Simulation summary

crystal; space group; system; method; result
Sc3Sn; P63/mmc, no. 194; lattice parameters set to Ti3Sn values; CHGNet 0.3.0 (machine-learned potential); lowest optical phonon at the zone centre (negative if imaginary) 75.91 cm⁻¹
Zr2NiSn; P21/m, no. 11; -; r2SCAN; lowest optical phonon at the zone centre (negative if imaginary) 66.91 cm⁻¹
Pb5Se4Te; R-3m; +1% biaxial strain in the (0001) plane; SevenNet-0 (machine-learned potential); lowest optical phonon at the zone centre (negative if imaginary) 24.22 cm⁻¹
VWRhAg; Pmmm, no. 47; -; r2SCAN; lowest optical phonon at the zone centre (negative if imaginary) 87.03 cm⁻¹
LaPt2Zn3; P6/mmm, no. 191; -; PBEsol; "lowest optical phonon at the zone centre (negative if imaginary) 88.80 cm⁻¹; resistivity from phonons at 300 K (in the basal plane) 23.30 μΩ cm; resistivity from phonons at 300 K (along c) 6.234 μΩ cm; electron-phonon coupling constant λ 0.400; electrons' mean free path at 300 K 9.247 nm"
Hg8S5Te3; P3m1, no. 156; -; PBEsol; lowest optical phonon at the zone centre (negative if imaginary) 12.36 cm⁻¹
V3Ni2; I4/mmm; +1% uniaxial strain along [001]; PBEsol; lowest optical phonon at the zone centre (negative if imaginary) 116.0 cm⁻¹
AuPt2Sn; P4/mmm, no. 123; -; PBEsol; lowest optical phonon at the zone centre (negative if imaginary) 56.39 cm⁻¹
Al2NP; R3m; -1.5% biaxial strain in the (0001) plane; r2SCAN; lowest optical phonon at the zone centre (negative if imaginary) 159.3 cm⁻¹
Mg2AgGaTe4; I-42m, no. 121; uniaxial [001] strain of +3%; HISS; lowest optical phonon at the zone centre (negative if imaginary) 44.77 cm⁻¹
InO; I4/mmm, no. 139; -; PBEsol; "lowest optical phonon at the zone centre (negative if imaginary) 131.2 cm⁻¹; mean lattice thermal conductivity at 300 K 22.39 W/(m K); lattice thermal conductivity across the c axis at 300 K 24.18 W/(m K); lattice thermal conductivity along the c axis at 300 K 18.81 W/(m K); mean lattice thermal conductivity at 300 K with a single isotope of each element 22.42 W/(m K)"
CsAgSnCl6; P312, no. 149; -; PET-MAD-S 1.6 (machine-learned potential); lowest optical phonon at the zone centre (negative if imaginary) 17.38 cm⁻¹
MgZnSe2; R3m, no. 160; -; PBEsol; "lowest optical phonon at the zone centre (negative if imaginary) 50.30 cm⁻¹; mean electronic relative permittivity 6.006; long-wavelength refractive index (mean over directions) 2.451"
Ga7As5Sb2; I-4m2; -; PBEsol; "lowest optical phonon at the zone centre (negative if imaginary) 40.57 cm⁻¹; mean lattice thermal conductivity at 300 K 16.84 W/(m K); lattice thermal conductivity across the c axis at 300 K 19.48 W/(m K); mean lattice thermal conductivity at 300 K with a single isotope of each element 17.10 W/(m K)"
MgS; P42/mnm, no. 136; -; HSE06; lowest optical phonon at the zone centre (negative if imaginary) 49.56 cm⁻¹
YPtAuAg; I-4m2, no. 119; uniaxial [001] strain of -0.5%; PET-OMat-S (machine-learned potential); lowest optical phonon at the zone centre (negative if imaginary) 84.32 cm⁻¹